cubic CaCdCo4O8 [F-43m, no. 216], (001) plane strained biaxially by +2%, remaining dimensions unchanged by PW91 -> calculated lowest direct band-gap energy E_dir 0.647 eV
hexagonal Ni7Si4 [P-6m2, no. 187], (0001)-plane biaxial strain: +1% by PBEsol -> electronic density of states near the Fermi level (within about 0.4 eV) 0.491 states/eV per atom, total energy per atom referenced to zero strain 3.108 meV per atom, mean in-plane stress σ∥ (positive = tensile) 4.665 GPa
monoclinic YSc3Al2N6 [C2, no. 5], (001)-plane biaxial strain: +2% by PBE -> unit-cell edge length a 5.644 Å, b 9.571 Å, cell length c 5.503 Å, calculated density 4.346 g/cm³, average nearest-neighbor distance 2.153 Å, distance from nitrogen to the closest atom in its first coordination shell 2.059 Å
L12 TiCo3 by PBEsol -> magnetization M 0.60 μB per atom
tetragonal Sr2ZrRuO6 [I4/m, no. 87] by r2SCAN -> unit-cell edge length a 5.667 Å, cell length c 8.123 Å, calculated density 5.901 g/cm³, average nearest-neighbor distance 2.125 Å, distance from ruthenium to the closest atom in its first coordination shell 1.983 Å, longest Ru–neighbour distance in the first coordination sphere 1.989 Å
rhombohedral ordered Hf0.25Zr0.75O2 [R-3m, no. 166] by MACE-MPA-0+D3(BJ) (machine-learned potential) -> frequency of the lowest Γ-point optical mode (negative values denote imaginary frequencies) 81.39 cm-1
monoclinic Pb3CdSe4 [C2/m, no. 12], (100) plane strained biaxially by +3%, remaining dimensions unchanged by PBE -> CBM effective mass 0.20 m₀
tetragonal ordered Hf0.5Ti0.5GeO4 [I-4m2, no. 119] by LDA -> volume per atom 10.9 Å^3/atom